First-principles data

Task: estimate the transition-state theory on rev-vdW-DF2//r2SCAN+rVV10 result for the reaction Si2Cl6 → Si(SiCl3)Cl2* + Cl* at a full inhibitor layer of butanethiol (bound by BuSH → C4H9S* + ½ H2; 5.6 per nm²), less one molecule per cell, on bare TiN(100) (1.78 nm² cell, gas at 10 Pa) (remark: not checked against measurements; a product has no bond to the surface, and might desorb; from a constrained structure, not a true saddle; includes a rearrangement of the surface; other bonds change too; the inhibitors move aside, over an unknown barrier; the product can fall back, so it assumes a further step that takes 1 s; the reference layer relaxed to a lower form; the top may be a constrained point on the way into the layer; with estimated vibrations).
Answer: log10(r_net / s⁻¹) per site at 250 °C, competing reactions neglected -15.0, log10(r_net / s⁻¹) per site at 400 °C, competing reactions neglected -14.8 and log10(r_net / s⁻¹) per site at 550 °C, competing reactions neglected -14.6